Computed values

formula & symmetry & case & method & remark & result \\
\hline
an O vacancy near the interface of amorphous Al2O3 on amorphous In3GaZn2O8 & - & 2.6 Å into the amorphous In3GaZn2O8 from interface 1, at a site bonded to 3 In + 1 Zn, Fermi level at the VBM of amorphous In3GaZn2O8, against O2 molecules & HISS & one site in one model; not converged with the cell's size; not checked against measurements & formation energy (q = +1) 0.92 eV \\
unimolecular gas-phase decomposition of Mg(CF$_3$)$_2$ to Mg(CF$_3$) + CF$_3$ & - & - & r2SCAN-D4//ωB97X-D3(BJ) & not checked against measurements & bond cleavage energy at 0 K 2.45 eV \\
loss of one H atom from adsorbed CH$_2$CH(C)O to the Mo(111) surface, leaving CHCH(C)O* and H* & - & - & r2SCAN+rVV10//rev-vdW-DF2 & not checked against measurements & reaction energy at infinite separation of the adsorbed species -0.41 eV \\
gas-phase silylation Ir(CH2CHCHCH2)Cp + SiH4 → Ir(CH2CHCHCH2)(SiH3) + CpH & - & - & PBE0-D3(BJ)//ωB97X-D3(BJ) & not checked against measurements & enthalpy change at 298 K from the separated reactants to the singlet activated complex of step 2 of 2 92.4 kJ/mol \\
non-crystalline InGaZnO$_4$ formed by cooling at 270 kelvin per picosecond & - & Zn atom (neighbours O at 1.91, 1.91, 1.97 and 2.05 Å; nearest metal In at 2.93 Å), no defects, quench #4 & r2SCAN ΔSCF & not checked against measurements; a learned potential made the glass & Zn 2p XPS binding energy shift vs. the mean over Zn atoms in the defect-free film -0.16 eV \\
bare Pt(111) & - & one impact of a neutral 6.8 eV Xe atom, incident at 45° from the normal, on a line that passes 1.61 Å from Pt at the top and 1.20 Å from Pt at the top, slab at 0 K & r2SCAN molecular dynamics & one trajectory, not a mean & peak depth of the impinging Xe relative to the slab's highest atom (negative on the vacuum side) -1.85 Å; projectile–Pt distance of closest approach 2.31 Å; peak recoil kinetic energy of any single Pt atom in the slab 0.56 eV \\
single Hf atom on freestanding monolayer 1H-MoS$_2$ with a V_Mo defect & - & - & RPBE on r2SCAN+rVV10 geometries & the same calculation in r2SCAN+rVV10 missed its lab check & E$_b$ at the lowest-energy site, relative to the free atom (positive = bound) 12.81 eV; energy relative to an adatom on the pristine sheet at its deepest site -10.87 eV \\
cleavage of the Si–Si bond in the Si cluster model SiH$_2$(OH)-Si(SiH$_3$)$_3$ by aqueous OH⁻ & - & 1 M etchant, 3 more waters treated explicitly, associative channel & PBE0-D3(BJ)/SMD//B3LYP-D4 & this method missed its lab check; the change with temperature is unreliable & log10 of the reaction rate per bond in 1/s from the Eyring equation at 80 °C with 1 M etchant 3.1 \\
monoclinic Hf$_{0.5}$Zr$_{0.5}$O$_2$, space group P21/c, doped with aluminum (6.25% of cation sites) and containing 1.56% compensating oxygen vacancies & - & epitaxial constraint: polar phase (111), biaxial strain -2%, orientation of lowest energy for this phase, 1 SQS, Hf$_{15}$Zr$_{15}$Al$_2$O$_{63}$ & r2SCAN+rVV10 & the monoclinic phase is strongly distorted & mass per unit volume 7.774 g cm⁻³; effective polar-mode frequency 311 cm⁻¹ \\
pristine W(110) & - & Mo(CO)6 adsorbed on a full inhibitor layer of isopropanol (bound by iPrOH → C3H7O* + ½ H2; 4.0 per nm²), simulation cell cross-section 1.48 nm² & r2SCAN+rVV10 & it binds more strongly between the inhibitors & closest approach of the molecule's O to any inhibitor H atom 2.57 Å; height of the precursor's Mo relative to the undisturbed layer's topmost non-H atom 2.9 Å; Q$_{Bader}$(adsorbate) -0.07 e \\
decomposition of adsorbed SiH$_2$I$_2$ to adsorbed SiH$_2$I and adsorbed I on silicon-terminated tetragonal MoSi$_2$(112) with 16.9 extra silicon atoms preadsorbed per square nanometer & - & cell cross-section 1.24 nm^2 & harmonic transition-state theory on r2SCAN+rVV10//rev-vdW-DF2 & the same calculation in rev-vdW-DF2 missed its lab check on clean surfaces' barriers; the layer has a lower arrangement that the search missed; the surface itself rearranges; counts from the reactant's rearranged layer & log10 of the probability of reaction per surface impingement from the gas at 300 °C -0.9 \\
SrBr$_2$⁺ → SrBr⁺ + Br (gas phase) & - & - & ωB97M-V//ωB97X-D3(BJ) & not checked against measurements & energy of dissociation at 0 K 1.09 eV \\
bare β-Ga2O3(010) & - & ligand transfer O* + MoF6 → O-MoF5* + F*, which hands F to a top Ga atom (originally bonded to 3 O), 1.37 nm² cell & HSE06-D3(BJ)//r2SCAN+rVV10 & not checked against measurements; other bonds change too; the surface is metastable, as it has a lower form & ΔE (separated reactants → product, best site) -3.48 eV \\
clean Si$_{0.75}$Ge$_{0.25}$(001)-(2×1) with a$_{in}$-plane = a_Si (ε = −1.0%) & - & reaction B (adatom) + Si (top layer) → B (top layer) + Si (adatom) (an adatom's exchange into the top layer), periodic surface cell, 2.36 nm² & rev-vdW-DF2//r2SCAN+rVV10 & not checked against measurements; one random arrangement of the alloy & net energy change on reaction, ΔE -0.44 eV; reaction energy to the product, at the best site found -0.62 eV \\
ZB gallium arsenide & - & argon interstitial defect (Ar$_{i}$), chemical potentials referenced to the elemental phases & hybrid DFT (HSE06) & a lower state may be missing; not checked against measurements & defect formation enthalpy with the Fermi energy at midgap 4.92 eV; thermodynamically stable charge state at E$_F$ = E$_{VBM}$ + E$_g$/2 0.00 e; E$_f$(q = 0, E$_F$ = E$_{VBM}$) 4.92 eV \\
atomic H adsorbed on Ru(0001) precovered with 1.3 cymene per nm² & - & 1.59 nm² cell, cymene: p-cymene & r2SCAN+rVV10//rev-vdW-DF2 & the same calculation in rev-vdW-DF2 missed its lab check on clean surfaces & formation energy relative to H$_2$(g) -0.73 eV \\
α-quartz SiO2 & P3221 & interstitial F, charge 0, spin 1/2, about C1 symmetry, nucleus: O with 2 Si at 1.61 to 1.62 Å, 2.21 Å from the atom with the most spin & DD-PBE0 on HSE06 geometries & - & isotropic part of the ¹⁷O hyperfine tensor -70.6 MHz; b(¹⁷O) in A∥ = a + 2b -18.0 MHz; ¹⁷O quadrupole coupling constant -5.54 MHz; spin density integrated over the atom's Voronoi cell 0.098 electrons \\
H-passivated Si$_{0.5}$Ge$_{0.5}$(100)-2×1 surface with one H atom per dimer atom & - & gain peak (mostly the Si-H stretch of SiH bonded to two Ge and Si) in the infrared difference spectrum (after less before, reacting groups only, field normal to the surface, 20 cm-1 line width) of the step Si-H* + Hf(NMe2)4 → Si-Hf(NMe2)3* + HNMe2, supercell cross-section 1.2 nm² & r2SCAN+rVV10 & not checked against measurements; this method's intensities are noisy on Si and Ge, and weak ones by twofold or more; one random arrangement of the alloy; the product may have lower forms & infrared intensity per cell of a single line as high as the gain peak 30 km/mol \\
ZrO$_2$ (polar orthorhombic Pca2₁) doped with Y on 6.25% of the cation sublattice and charge-balanced by vacancies on 1.56% of O sites & - & (111) epitaxial film, 0% biaxial strain, alloy modeled by one Zr$_{30}$Y$_2$O$_{63}$ SQS & r2SCAN+rVV10 & - & average Z*$_{Born}$(Y) 3.99 e; average Z*$_{Born}$(Zr) 5.34 e; average Z*$_{Born}$(O) -2.67 e \\
amorphous In-Ga-Zn oxide (In:Ga:Zn = 2:2:1) & - & 13 O atoms (those within 4 Å of the defect) at interstitial H (charge -1; as H on metal; nearest metals Ga at 1.8 Å, Zn at 1.9 Å, In at 2.0 Å, Ga at 3.3 Å and Zn at 3.7 Å) & DFT (r2SCAN) & not checked against measurements; a learned potential made the glass; usually not the lowest form at this charge; without the cell's charged background, about 0.2 eV higher per unit of positive charge & site-averaged initial-state O 1s CLBE shift relative to the same sites without the defect -0.08 eV \\
loss of one H atom from adsorbed CH$_2$CHCHCH$_2$O to the Ir(211) surface, leaving CH$_2$CHCHCHO* and H* & - & - & harmonic transition-state theory on rev-vdW-DF2 & this method missed its lab check on barriers & decadic logarithm of the forward rate coefficient in s⁻¹ at 200 °C 6.8; decadic logarithm of the forward rate coefficient in s⁻¹ at 300 °C 7.9; decadic logarithm of the forward rate coefficient in s⁻¹ at 400 °C 8.6; log10 k$_b$ (s⁻¹ per site, unit coverages) at 300 °C 0.6 \\
substrate-free HfO$_2$ film 5 cation layers thick, cut parallel to the (101) plane of the tetragonal P42/nmc crystal & - & Miller indices referred to a 3.6 × 3.6 × 5.2 Å cell, under -3% biaxial strain, clean surfaces & r2SCAN+rVV10 & not checked against measurements & d_1,2 (cation layers numbered from the surface, mean of both surfaces) 2.987 Å; d_2,3 (cation layers numbered from the surface, mean of both surfaces) 3.057 Å \\
HfSn2 & P6222 & r2SCAN structure & LAK + Boltzmann transport with a constant relaxation time & the same calculation in r2SCAN missed its lab check on Hall coefficients for a constant mean free path; the mean Hall coefficient's sign depends on the scattering that is assumed & normal Hall coefficient at 295 K (low field along a, negative for n-type conduction) -1.62 ×10⁻¹⁰ m³/C; initial slope dρ_H/dB of the ordinary Hall resistivity at 295 K for B ∥ c (negative if electron-like) -0.674 ×10⁻¹⁰ m³/C; ordinary ⟨R$_H$⟩ (295 K, B → 0, orientation average) -1.31 ×10⁻¹⁰ m³/C \\
amorphous In-Zn mixed oxide with a molar In-to-Zn ratio of 1:5 & - & O atom (bonded to 4 Zn; 3.05 Å from the defect) at interstitial H (charge -1; as H on metal; nearest metals Zn at 1.6 Å, Zn at 1.7 Å, Zn at 2.4 Å, Zn at 2.6 Å and Zn at 3.1 Å) & DFT (r2SCAN) & not checked against measurements; a learned potential made the glass; usually not the lowest form at this charge; without the cell's charged background, about 0.2 eV higher per unit of positive charge; with the core hole its sign may differ & O 1s XPS binding energy shift (initial-state approximation) referenced to the mean of all O sites in the defect-free film -0.04 eV; O 1s binding energy shift in the initial-state approximation, relative to the same atom without the defect 0.03 eV \\
Ca$_4$Pd$_4$Si$_3$ (calcium palladium silicide) & #15 & structure optimized with r2SCAN, axes chosen so that a > c > b & DFT (r2SCAN) & - & ρλ (constant λ, from direction-averaged σ) 29.2 ×10⁻¹⁶ Ω m² \\
cubic dysprosium oxide & - & substitutional arsenic on the dysprosium site (AsDy), lattice site of multiplicity 8 and Wyckoff letter a, bonded to 6 O, bond lengths averaging 2.28 Å & DFT (r2SCAN) & - & closest arsenic–oxygen distance, charge state +2 1.91 Å; magnitude of the As displacement from its lattice site for defect charge +2 0.00 Å; closest arsenic–oxygen distance, charge state 0 1.86 Å; magnitude of the As displacement from its lattice site for defect charge 0 0.37 Å \\
Zr(Hf) substitutional point defect at the 180° domain wall with (010) wall plane in FE orthorhombic Pca2_1 HfO$_2$ & - & DW type: locally Pbca with tetragonal pattern inverted and no polar-layer offset, charge: 0, defect position in nonpolar parent cell: (0, 0, 0), DW area per defect: 53 Å² & PBEsol on r2SCAN+rVV10 geometries & not checked against measurements & binding energy of the defect to the domain wall, positive for attraction 0.000 eV; magnitude of ΔE between the domains on either side of the wall 0.000 eV \\
aqueous-phase reaction of HF, aided by H3O⁺, with the silicon nitride model compound Si(OH)3-NHSi(OH)3 to break the Si–N bond & - & 1 M pre-complexed etchant, +3 explicit H2O, associative route & r2SCAN-D4/SMD//B3LYP-D4 & this method missed its lab check; ωB97M-V's Si-N barriers are far below those from measured etch rates & maximum Gibbs energy rise from the reactants or any minimum to a later transition state at 25 °C 20.2 kJ/mol; log10(k$_{Eyring}$/s⁻¹) per bond at 25 °C with 1 mol/L pre-associated etchant 9.3 \\
zinc blende indium phosphide & - & substitutional calcium on the indium site (CaIn), at the chemical-potential limit giving the lowest formation energy, Δμ(Ca) = -2.42 eV, Δμ(In) = -0.47 eV (elemental references) & r2SCAN+rVV10 with HSE06 band edges & not checked against measurements & E$_f$(q = +1, E$_F$ = E$_{VBM}$) 3.04 eV; E$_f$(q = 0, E$_F$ = E$_{VBM}$) 2.33 eV; E$_f$(q = -1, E$_F$ = E$_{VBM}$) 2.41 eV; defect formation enthalpy with the Fermi energy at midgap 1.71 eV \\
ZrO$_2$ (polar orthorhombic Pca2₁) doped with Ga on 12.5% of the cation sublattice and charge-balanced by vacancies on 3.12% of O sites & - & stress-free, one Zr$_{28}$Ga$_4$O$_{62}$ SQS, homogeneous ferroelectric reversal, oxygen shifting across the cation planes via the Pbcm phase & DFT (r2SCAN) & not checked against measurements; the polar phase is strongly distorted; includes an atom's hop to another site & energy barrier for polarization reversal 152.6 meV per formula unit; relative energy of the reversed state (initial state = 0, dopants not redistributed) 22.0 meV per formula unit; P$_s$ along c (ΔP/2) 78.6 μC cm⁻² \\
magnesium-doped tetragonal Hf$_{0.5}$Zr$_{0.5}$O$_2$ (space group P42/nmc) with Mg on 9.38% of its cation sites and compensating vacancies on 4.69% of its O sites & - & 0 GPa, Zr$_{15}$Hf$_{14}$Mg$_3$O$_{61}$ quasirandom supercell, single configuration & DFT (PBEsol) & the same calculation in r2SCAN+rVV10 missed its lab check & tr(ε^S)/3 (static, relative) 34.6; smallest principal component of the clamped static dielectric tensor 21.6; intermediate principal component of the static permittivity tensor (clamped) 39.3; largest principal static dielectric constant at fixed strain 43.0 \\
a-InGaZnO (In:Ga:Zn = 2:1:3) & - & O atom (neighbours Ga at 1.86 Å (which has 3 O), Zn at 1.97 Å (4 O), In at 2.15 Å (5 O); 2.86 Å from the defect) at an O vacancy (charge +1; the missing O was bonded to 1 Ga and 2 Zn; nearest metals Ga at 1.7 Å, Zn at 2.0 Å, Zn at 2.1 Å, Zn at 3.0 Å and Ga at 3.5 Å) & LAK on r2SCAN geometries & a learned potential made the glass; this form is never the stable one in HSE06 & site-projected s spin magnetisation (PAW sphere) 0.005 electrons; p spin population ρ$_p$ inside the atom's PAW sphere 0.054 electrons \\